Computed values

formula & symmetry & system & method & result \\
\hline
Sc3Pd4Ag & R-3m & - & PBEsol & density of states within about 0.4 eV of the Fermi level 0.598 states/eV per atom \\
La2Rh3Ge & R-3m & As substituting for Ge, 1 in 4 & HSE12 & density of states within about 0.4 eV of the Fermi level 0.358 states/eV per atom \\
GeTaV & P4/nmm, no. 129 & neutral Ge vacancy defect (Va$_{\mathrm{Ge}}$), 24-atom cell & PBEsol & density of states within about 0.4 eV of the Fermi level 0.621 states/eV per atom \\
NaCl-type indium(III) phosphide & - & Fe substitutional on In (Fe$_{\mathrm{In}}$), 12.5% Fe & r2SCAN+SOC & density of states within about 0.4 eV of the Fermi level 0.515 states/eV per atom; net spin moment of the cell 3.555 μB; largest spin moment on one atom 3.321 μB; largest orbital moment on one atom, in size 0.054 μB \\